Simulation summary

OFR2 gives the Sc2Pt5Zn (100) surface in Pbam (13.9 Å film) a work function of 3.97 eV.
DFT-r2SCAN gives the (110) surface of Hf5MnRh4 in P4/mmm (6.8 Å film) a net moment of 0.30 μB per atom.